{"formula": "surface-fluorinated monoclinic HfO2(001) bearing 7.6 bridging fluorine atoms per square nanometer", "case": "C atom (bonded to 2 H and 2 C; one of 2 alike) of intact adsorbed Ru(EtCp)2, coverage 0.95 per nm²", "xc": "HSE06 ΔSCF on r²SCAN+rVV10 geometries", "remark": "its lab check passed, but had no case like this; one of several forms of this termination; the surface is metastable, as it has a lower form", "BE(C 1s) relative to E_vac of the surface prior to adsorption (single-line experimental calibration) [eV]": 290.36}